Computed values

| crystal | system | method | remark | result |
|---|---|---|---|---|
| gas-phase dissociation TiCl(OEt) → TiCl + OEt | - | r2SCAN-D4//ωB97X-D3(BJ) | not checked against measurements; a structure keeps a stray imaginary mode | ΔE_diss(0 K) 4.66 eV |
| F solute at the Σ9(221)[1-10] STGB in fcc Rh | 1 solute atom per 0.87 nm² | r²SCAN | only its sign was checked against measurements; the host has moments that may be an artifact | Rice-Wang embrittlement energy per solute atom, signed negative for embrittlers and positive for cohesion enhancers, solute at its lowest-energy site on either fracture surface -2.80 eV; ΔW_sep (solute at its lowest-energy fracture-surface site) -0.52 J/m^2 |
| InGaZnO4 (amorphous, low density, 5.53 g/cm³) | metal with a share of the trapped electrons at interstitial H (charge -1; with two electrons trapped on metals) | r2SCAN ΔSCF | not checked against measurements; a learned potential made the glass; without the cell's charged background, about 0.2 eV higher per unit of positive charge; most sites may ionize in a larger cell; some sites include a lasting rearrangement of the glass; most sites are probably less stable than at charge +1 | Zn 2p core-level shift (CLS) averaged over 8 Zn sites and referenced to the mean Zn binding energy in the defect-free film -0.23 eV; min. ΔBE(Zn 2p) (8 Zn sites, vs. mean Zn BE of the defect-free film) -0.59 eV; highest zinc 2p binding-energy shift among the 8 sites occupied by zinc, with that element's mean in the defect-free film taken as zero 0.01 eV |
| gas-phase dissociation Al(iPr)Cl⁺ → Al(iPr) + Cl⁺ | - | ωB97M-V//ωB97X-D3(BJ) | not checked against measurements | reaction energy for dissociation at 0 K 9.93 eV |